Crystal & Symmetry & Case & Method & Remark & Result \\
\hline
Ta2O5 & #8 & +1.5% shear deformation between [001] and [010] & LAK & - & directionally averaged hole effective mass (harmonic mean) 2.317 m₀ \\
CaCsI2Br & #47 & -2% (001) biaxial strain & PBEsol & - & energy relative to the unstrained structure 4.319 meV/atom; average in-plane normal stress (+ tensile, − compressive) -0.852 GPa \\
BiSbTe3 & #12 & - & PBE+D3(BJ) & - & cell volume per atom 31.5 Å³/atom \\
TiCs2Cl6 & #225 & - & r²SCAN & doubtful & directionally averaged hole effective mass (harmonic mean) 2.100 m₀ \\
LiSrTiH6 & F-43m & - & AM05 & - & highest spin magnetic moment among all atomic sites 0.780 Bohr magnetons \\
sinoite (Si2N2O) & - & +3% (001) biaxial strain, out-of-plane dimension fixed & HSE06@PBE & - & calculated minimum vertical band gap 6.005 eV \\
CoRb2CsF6 & #2 & - & r²SCAN & - & net magnetization 0.40 μB/atom \\
Fe4O3F5 & #63 & - & HSE06 & not the ground state & net magnetization 1.43 μB/atom \\